Computed values

an O vacancy near the interface of amorphous HfO2 on amorphous In2O3, 2.4 Å into the amorphous In2O3 from interface 1, total charge +2, reaction: H in the O vacancy + H on a nearby anion → the vacancy + H2 | HISS + transition-state theory with a kT/h prefactor (remark: one path at one site in one model; an end point may not be fully relaxed; may include a change elsewhere in the stack; not checked against measurements) | decadic logarithm of the ZPVE-corrected rate constant of the reverse reaction in s⁻¹ at 125 °C: 7.6 | decadic logarithm of the ZPVE-corrected rate constant of the reverse reaction in s⁻¹ at 400 °C: 10.0
unsaturated bond on a Si atom bonded to three other Si atoms, close to the interface of SiO2 on Si(001), model 3, 0.8 Å into the Si from interface 2, total charge +1, reaction: Si-H + H in a bond of the channel → bare Si + H2 | HISS + transition-state theory with a kT/h prefactor (remark: one path at one site in one model; the H2 is bound to the site; the same calculation in HSE06 missed its lab check) | decadic logarithm of the ZPVE-corrected rate constant of the reverse reaction in s⁻¹ at 125 °C: 8.0 | decadic logarithm of the ZPVE-corrected rate constant of the reverse reaction in s⁻¹ at 400 °C: 10.2
an O vacancy near the interface of HfO2/SiO2 on Si(001), 0.7 Å into the amorphous SiO2 from interface 1, the upper (001) face of Si against SiO2, total charge 0, reaction: Si-Si + HF → Si-F + H-Si | r²SCAN + transition-state theory with a kT/h prefactor (remark: one path at one site in one model; an end point may not be fully relaxed; not checked against measurements) | decadic logarithm of the ZPVE-corrected rate constant of the reverse reaction in s⁻¹ at 125 °C: -21.1 | decadic logarithm of the ZPVE-corrected rate constant of the reverse reaction in s⁻¹ at 400 °C: -7.0
undercoordinated C atom with three Si neighbours near the interface of 4H-SiC/SiO2 on the polar faces of the 4H-SiC, 0.8 Å into the 4H-SiC from interface 2, the C face, (000-1), of 4H-SiC against SiO2, total charge +1, reaction: C-H → bare C + H in a nearby bond | HISS + transition-state theory with a kT/h prefactor (remark: one path at one site in one model; the bonds that change differ from those named; the same calculation in HSE06 missed its lab check) | decadic logarithm of the ZPVE-corrected rate constant of the reverse reaction in s⁻¹ at 125 °C: -0.8 | decadic logarithm of the ZPVE-corrected rate constant of the reverse reaction in s⁻¹ at 400 °C: 5.0
Si dangling bond (Ge, O, Si back bonds) near the interface in HfO2/SiO2/Si0.75Ge0.25(001) strained to match Si, 0.6 Å into the Si0.75Ge0.25 from interface 1, the upper (001) face of Si0.75Ge0.25 against SiO2, total charge +1, reaction: Si-H + H on an anion → bare Si + H2 | HSE06 + transition-state theory with a kT/h prefactor (remark: one path at one site in one model; this method missed its lab check) | decadic logarithm of the ZPVE-corrected rate constant of the reverse reaction in s⁻¹ at 125 °C: 9.0 | decadic logarithm of the ZPVE-corrected rate constant of the reverse reaction in s⁻¹ at 400 °C: 10.8
an O vacancy near the interface of amorphous Al2O3 on amorphous InGaZn4O7, 1.3 Å into the amorphous Al2O3 from interface 2, total charge +2, reaction: H in the O vacancy + H on a nearby anion → the vacancy + H2 | HSE06 + transition-state theory with a kT/h prefactor (remark: one path at one site in one model; may include a change elsewhere in the stack; not checked against measurements) | decadic logarithm of the ZPVE-corrected rate constant of the reverse reaction in s⁻¹ at 125 °C: 0.5 | decadic logarithm of the ZPVE-corrected rate constant of the reverse reaction in s⁻¹ at 400 °C: 5.8
oxygen vacancy near the a-SiO2/a-InGaZnO4 interface (model 2), 1.8 Å into the amorphous SiO2 from interface 1, total charge 0, reaction: Si-Si + HF → Si-F + H-Si | HISS + transition-state theory with a kT/h prefactor (remark: one path at one site in one model; may include a change elsewhere in the stack; not checked against measurements) | decadic logarithm of the ZPVE-corrected rate constant of the reverse reaction in s⁻¹ at 125 °C: -40.2 | decadic logarithm of the ZPVE-corrected rate constant of the reverse reaction in s⁻¹ at 400 °C: -18.3
an N dangling bond (backed by two Si) near the interface of nitrided SiO2 on Si0.75Ge0.25(110) strained to Si, 0.3 Å into the amorphous SiO2 from interface 2, total charge 0, reaction: N• + H2 → N-H + H | HISS + transition-state theory with a kT/h prefactor (remark: one path at one site in one model; the released atom ends up bonded, not free; not checked against measurements) | decadic logarithm of the ZPVE-corrected rate constant of the reverse reaction in s⁻¹ at 125 °C: -4.8 | decadic logarithm of the ZPVE-corrected rate constant of the reverse reaction in s⁻¹ at 400 °C: 2.6
an N dangling bond (backed by two Si) near the interface of Si3N4 on the polar faces of GaN, 2.4 Å into the amorphous Si3N4 from interface 2, the N face, (000-1), of GaN against Si3N4, total charge 0, reaction: N-H + H′2 → N-H′ + HH′ | r²SCAN+rVV10 + transition-state theory with a kT/h prefactor (remark: one path at one site in one model; an end point may not be fully relaxed; more than one step, with one saddle converged; not checked against measurements) | decadic logarithm of the ZPVE-corrected rate constant of the reverse reaction in s⁻¹ at 125 °C: -1.4 | decadic logarithm of the ZPVE-corrected rate constant of the reverse reaction in s⁻¹ at 400 °C: 4.7